adsorbed SiH$_{3}$N(CH$_{3}$)$_{2}$ on Mo(111) by detailed balance with unit sticking on optB88-vdW//rev-vdW-DF2 (remark: the same calculation in rev-vdW-DF2 missed its lab check on binding energies; some starts fell apart, so it may be short-lived) → common logarithm of the desorption rate coefficient k$_{des}$ in s⁻¹ at 200 °C -5.8, common logarithm of the desorption rate coefficient k$_{des}$ in s⁻¹ at 300 °C -1.6, common logarithm of the desorption rate coefficient k$_{des}$ in s⁻¹ at 400 °C 1.2
adsorbed C$_{2}$H$_{4}$ on Ru(0001) by detailed balance with unit sticking on r²SCAN+rVV10//rev-vdW-DF2 (remark: the same calculation in rev-vdW-DF2 missed its lab check on binding energies) → common logarithm of the desorption rate coefficient k$_{des}$ in s⁻¹ at 200 °C -1.4, common logarithm of the desorption rate coefficient k$_{des}$ in s⁻¹ at 300 °C 1.7, common logarithm of the desorption rate coefficient k$_{des}$ in s⁻¹ at 400 °C 3.9